First-principles data

We ran DFT-r2SCAN on CaYIrGa (Amm2, #38) and found that its number of 4d electrons per yttrium atom in filled states is 2.0, its occupied Y 4d band centre relative to EF is -2.20 eV, its number of 5d electrons per iridium atom in filled states is 8.3, its occupied Ir 5d band centre relative to EF is -2.43 eV, its number of 4s electrons per gallium atom in filled states is 1.4 and its occupied Ga 4s band centre relative to EF is -6.54 eV.
When CsPb3Cl7 (C2/m, #12) is calculated with r²SCAN+rVV10, the E above hull is 54 meV/atom, the cohesive energy (E_coh) is 3.34 eV per atom, the D_calc is 5.07 g/cc and the ΔHf (incl. SOC) is -1.503 eV per atom.
When LaRu (Pnma, #62) is calculated with DFT-r2SCAN, the R at λ = 450 nm is 54 %, the R at λ = 550 nm is 54 %, the R at λ = 633 nm is 56 % and the R at λ = 650 nm is 56 %.
When CsAgTiCl6 (P312, #149) is calculated with r²SCAN+rVV10, the electron effective mass mn* (density of states) is 6.9 m₀, the effective density of states for electrons at room temperature is 4.6e+20 cm^-3, the spacing of the two lowest CBs is 0.08 eV, the hole effective mass mp* is 13 m₀, the DOS effective mass m*_DOS (holes) is 17 m₀ and the valence band effective density of states Nv at room temperature is 1.7e+21 cm^-3.
When Zr2Pt9Bi (P4/mmm, #123) is calculated with DFT-r2SCAN, the average interband contribution to Im(ε) in the 800–2500 nm range is 28.
We ran DFT-r2SCAN on Ca4InGeN2 (Amm2) and found that its elastic stiffness constant C44 is 28.5 GPa, its elastic stiffness constant C55 is 47.7 GPa and its elastic stiffness constant C66 is 36.9 GPa.
When VCoRhZn (F-43m) is calculated with DFT-r2SCAN, the net magnetization is 0.0 Bohr magnetons per atom.
We ran r²SCAN+rVV10 on TlAgTeCl6 (P312, #149) and found that its E above hull is 49 meV/atom, its cohesive energy (E_coh) is 2.61 eV per atom, its D_calc is 3.97 g/cc and its ΔHf (incl. SOC) is -0.812 eV per atom.